Computed values

LAK predicts that ordered Mg0.75Zn0.25S (space group C2/m) (biaxially strained by +1.2% in the (010) plane) has a hole mass (harmonic mean over directions) of 0.743 m_e.